compound, symmetry, theory, remark, result, experiment
SbF3, "P6_3/mmc, #194", DFT-PBEsol, doubtful: two programs disagree under PBEsol, index of refraction n for 193 nm light 2.183, "SbF3 (Ama2): refractive index 1.574 (at 589 nm, least principal value)"
HfSnSSe3, "Pm, #6", r2SCAN+rVV10, -, cell volume per atom 25.4 Å³/atom, -